First-principles data

Calculations on CdHgTe₃Zn (P3m1) with PBE (remark: doubtful) yield a shear modulus (VRH average) of 13.95 GPa, a modulus of elasticity (Hill average) of 37.09 GPa, a single-crystal elastic constant C11 of 56.67 GPa, a single-crystal elastic constant C12 of 28.42 GPa, a single-crystal elastic constant C13 of 22.64 GPa and a single-crystal elastic constant C33 of 65.30 GPa.